Simulation summary

amorphous InGaZnO4 of low density (4.75 g/cm³), O atom (bonded to 1 Ga and 2 Zn; 3.84 Å from the defect) at interstitial H (charge -1; as a hydroxyl; nearest metals Zn at 2.4 Å, Zn at 2.4 Å, Zn at 2.5 Å, Zn at 2.5 Å and Ga at 2.6 Å) | LAK on r²SCAN geometries (remark: such values missed their lab check; a learned potential made the glass; it may ionize in a larger cell; metals trap two of the electrons, and in HSE06 such forms are almost never as stable as charge +1) | quadrupole coupling C_Q of ¹⁷O 4.81 MHz